Calculated properties

rev-vdW-DF2 run on Sr2Ir4ZnSn3 [P-4m2] finished: density of states within about 0.4 eV of the Fermi level = 0.423 states/eV per atom
DFT-PBEsol run on Pd2Au8Al [P-1] finished: density of states within about 0.4 eV of the Fermi level = 0.366 states/eV per atom
DFT (LDA) run on monoclinic In7AsSb6 [Cm], Sn incorporated on the In sublattice (site 7 of 7), 1 in 21 finished: density of states within about 0.4 eV of the Fermi level = 0.111 states/eV per atom
HSE12 run on trigonal Hf4ZrS9Te [P3m1], neutral vacant S site (site 5 of 9), 45-atom cell finished: density of states within about 0.4 eV of the Fermi level = 0.219 states/eV per atom